{"formula": "V3Fe3Si2", "sg": "R32", "xc": "r2SCAN", "mean energy of a set of vacancies [eV]": 1.80}
{"formula": "NiFe₃Zr₂", "sg": "No. 166", "xc": "r2SCAN", "mean energy of a set of vacancies [eV]": 2.49}
{"formula": "AlGaHf₂", "sg": "No. 38", "xc": "r2SCAN", "mean energy of a set of vacancies [eV]": 2.25}
{"formula": "Cd₈Ca₃", "sg": "No. 71", "xc": "r2SCAN", "mean energy of a set of vacancies [eV]": 0.94}